Calculated properties

compound	case	functional	remark	result
amorphous InGaZnO4	Ga atom (bonded to 4 O; to 5 O without the defect; 3.92 Å from the defect) at interstitial H (charge +1; as a hydroxyl; nearest metals Zn at 2.2 Å, Zn at 2.4 Å, In at 2.5 Å, Ga at 2.7 Å and Ga at 2.8 Å)	LAK on r2SCAN geometries	such values missed their lab check; a learned potential made the glass; the sign means little, as η is near 1	nuclear quadrupole coupling constant C_Q of ⁷¹Ga -11.1 MHz
amorphous SiO2 with 4.1 OH per nm²	etch step (*O)3SiF + HCl(g) → (*O)2SiClF + *OH (HCl breaking the Si-O back bond), at a site where one Si atom starts bonded to F at 1.58, O at 1.60, O at 1.61, O at 1.63 Å, 1.45 nm² cell	transition-state theory on r2SCAN+rVV10	this method missed its lab check on barriers; one patch of a glass that a learned potential made; one site of one small amorphous model; the reference surface relaxed to a lower form; the surface is metastable, as it has a lower form	log10 of the rate per empty site in s⁻¹ for gas-phase reactant at 1 Torr crossing the barrier at 25 °C -15.3; log10 of the rate per empty site in s⁻¹ for gas-phase reactant at 1 Torr crossing the barrier at 250 °C -7.8; log10 of the rate per empty site in s⁻¹ for gas-phase reactant at 1 Torr crossing the barrier at 600 °C -3.7; log10(k/s⁻¹) from the adsorbed state at 25 °C -10.5; log10(k/s⁻¹) from the adsorbed state at 250 °C -0.8; log10(k/s⁻¹) from the adsorbed state at 600 °C 4.3